Computed values

According to r2SCAN, tetragonal KYCu2O4 (P4/mmm) (temperature: 600 K) has a phonon frequency below which 50% of the heat is carried for a grain size of 100 nm of 116 cm-1 and a phonon frequency below which 90% of the heat is carried for a grain size of 100 nm of 348 cm-1.
According to r²SCAN+U, monoclinic Li4FeSbO6 (C2) (temperature: 300 K) has a median mean free path (MFP) of heat-conducting phonons of 19 nm, a median v_g (heat carriers) of 4.3 km s⁻¹ and a median heat-carrier lifetime of 4.2 ps.